DFT results

According to rev-vdW-DF2, Ni(CH3CH(CH2)CH3)Cl adsorbed on Al/Ni-terminated NiAl(110) has a shortest Ni–Al bond length between adsorbate and surface of 2.39 Å, a shortest nickel-nickel bond from adsorbate to surface of 2.49 Å, a shortest C–Al bond length between adsorbate and surface of 2.35 Å, a shortest Cl–Al bond length between adsorbate and surface of 2.34 Å, an intramolecular Ni–C bond length of the adsorbed species of 1.94 Å and an intra-adsorbate C–C bond length of 1.53 Å.